Q: What does r2SCAN+rVV10 give for Br₃NaSr (R-3)?
A: The volume is 33.2 Å3/atom.

Task: estimate the r2SCAN+U result for Mg₃MnNi₃O₈ (R-3m).
Answer: magnetization M 0.20 μB/atom